scalar-relativistic ωB97M-V predicts that a free pair of neutral hafnium and osmium atoms (energies in the center-of-mass system, classical scattering by the repulsive branch of the lowest state identified) (remark: not checked against measurements) has a momentum-transfer cross section (at 100 eV) of 4.95 Å², a momentum-transfer cross section (at 300 eV) of 3.43 Å², a momentum-transfer cross section (at 1000 eV) of 2.11 Å² and a momentum-transfer cross section (at 3000 eV) of 1.26 Å².
ωB97X-D3(BJ) gives gaseous Hf(NH2)3(NMe2)⁺ (doublet, cation of: triamido(dimethylamido)hafnium) a Hirshfeld charge on the Hf atom of 0.88 e, a Hirshfeld charge on each amido ligand of -0.10 e, a Hirshfeld charge on the dimethylamido ligand of 0.42 e, a Hirshfeld spin population on the Hf atom of 0.01, a Hirshfeld spin population on each amido ligand of 0.03 and a Hirshfeld spin population on the dimethylamido ligand of 0.94.
r2SCAN+rVV10 predicts that the reaction N-BCl2* + N2H4 → N-BCl(NHNH2)* + HCl (co-reactant's ligand exchange; following N-H* + BCl3 → N-BCl2* + HCl; the grafted B is bonded to one NH of the surface) on β-Si3N4(0001) with 6.0 NH2 and 6.0 NH per nm² (1.50 nm² cell) (remark: not checked against measurements) has an adsorption energy before reaction (negative if bound) of -1.17 eV, a reaction energy (from the separated reactants to the separated products) of -0.30 eV, a reaction energy (from the separated reactants to the adsorbed products, before desorption) of -0.71 eV and a desorption energy of the gaseous product of 0.41 eV.
r2SCAN gives the 108 O atoms in amorphous In-Ga-O with In:Ga = 1:5 (undefected host, quenched structure no. 1) (remark: such values missed their lab check; a learned potential made the glass) a mean size of the quadrupole coupling C_Q of ¹⁷O (over all) of 4.79 MHz, a mean size of the quadrupole coupling C_Q of ¹⁷O (over the 91 bonded to 3 metals) of 5.18 MHz and a mean size of the quadrupole coupling C_Q of ¹⁷O (over the 16 bonded to 4 metals) of 2.50 MHz.
transition-state theory on ωB97M-V with Lindemann falloff predicts that the gas-phase reaction BH3 → BH + H2 (remark: this method missed its lab check on main-group rates) has a log10 of the rate constant in s⁻¹ (300 °C, in 100 Pa of N2) of -21.5.
r2SCAN+rVV10 gives a surface Cu atom (bonded to 9 Cu, and to O of the adsorbate; 0.1 Å above the adsorbate-free surface's top heavy atom; one of 2 alike) beside intact adsorbed Hf(OMe)4 on bare (111)-oriented copper surface (θ = 1.14 nm⁻²) a shortest bond length Cu-Cu of 2.53 Å, a longest bond length Cu-Cu of 2.60 Å and a bond length Cu-O (to the adsorbate) of 2.02 Å.
LAK on r2SCAN geometries gives an O atom (bonded to 3 Ga; 3.87 Å from the defect) at interstitial H (charge -1; as H on metal; nearest metals Ga at 1.6 Å, Ga at 2.8 Å, Ga at 2.9 Å, Ga at 3.0 Å and Ga at 3.2 Å) in amorphous-phase Ga₂O₃ (remark: such values missed their lab check; a learned potential made the glass; usually not the lowest form at this charge) a quadrupole coupling C_Q of ¹⁷O of 4.98 MHz.
binary-encounter-Bethe (BEB) theory on Hartree-Fock orbitals with an ωB97M-V threshold gives gaseous Si(OMe)3(OEt) (name: ethoxytrimethoxysilane) (remark: not checked against measurements) a total electron-impact ionization cross section at 12 eV of 0.150 Å², a total electron-impact ionization cross section at 15 eV of 1.40 Å², a total electron-impact ionization cross section at 20 eV of 5.25 Å², a total electron-impact ionization cross section at 30 eV of 12.3 Å², a total electron-impact ionization cross section at 50 eV of 19.0 Å² and a total electron-impact ionization cross section at 70 eV of 21.0 Å².